[r2SCAN+U] Mn3WO6 (space group R-3) (remark: without LO-TO splitting): highest phonon wavenumber at q = 0 (without LO–TO splitting) = 806 cm^-1
[HSE06] KSi₂O₃N (space group No. 182): computed Eg (direct) = 5.68 eV
[Boltzmann equation in the hybrid HSE06, with Cd's mass set to 200.6] Ag2CdGeTe4 (space group I-4), temperature: 300, mass of: Cd, mass: 200.6: HSE06 Boltzmann-transport mean phonon thermal conductivity at 300 K with mass substitution on one element = 1.26 W/(m·K), lattice thermal conductivity along the most conductive direction at 300 K from the Boltzmann transport equation (HSE06, atomic mass of one element changed) = 1.29 W/(m·K), lowest directional κL at 300 K from the HSE06 phonon Boltzmann transport equation with one element's mass modified = 1.25 W/(m·K), lattice thermal conductivity anisotropy ratio κ_max/κ_min at 300 K (BTE, HSE06, one element's mass changed) = 1.04, directionally averaged lattice thermal conductivity of the isotopically pure crystal at 300 K from the Boltzmann transport equation using HSE06, with an altered atomic mass for one element = 1.27 W/(m·K), HSE06-BTE average phonon linewidth normalized by frequency at 300 K with mass substitution on one element = 4.60 %
[r2SCAN+rVV10] Nb₂Te₂Se (space group No. 12): density = 7.50 g/cm3, E_hull (compound itself excluded from the hull) = 15 meV per atom, cohesive energy of the solid = 4.96 eV per atom, N(EF) = 0.31 per eV per atom
[linear response in r2SCAN] Zr₄HfO (space group No. 15): electron-phonon coupling constant λ = 0.44
[PET-MAD, anharmonic (SCPH), on a structure that the potential relaxed and DFT didn't] In₇Mg₂ (space group No. 162), temperature: 300: lowest static phonon frequency in the supercell at 300 K (SCPH, machine-learned potential) = 13 cm^-1, SCPH static frequency of the lowest cell-doubling phonon at 300 K with an MLIP = 13 cm^-1, σ^A (300 K, SCPH, MLIP, incl. zero-point motion) = 0.41, vibrational free energy F_vib at T = 300 K (SCPH, ML potential) = -76.1 meV per atom, temperature above which the structure is dynamically stable by SCPH with a machine-learning interatomic potential = 0.0 K, lattice anharmonicity σ at 300 K (SCPH with a machine-learned force field, zero-point effects omitted) = 0.41
[Meep, on r2SCAN] NiAuGa4 (space group P4/mmm): photomask dense-line image contrast = 93.2 %, mask-induced best-focus difference between two pitches = 13.2 nm
[r2SCAN+U] murdochite-type Ni6MnO8 (space group Fm-3m): maximum phonon frequency ω_max at the Gamma point (no NAC) = 598 cm^-1, IR intensity ratio I_max/ΣI = 51 %, integrated intensity of the strongest infrared band = 4280 km/mol per formula unit, total IR intensity per unit volume = 57.93 km/mol per Å³, ν (strongest IR line) = 423 cm^-1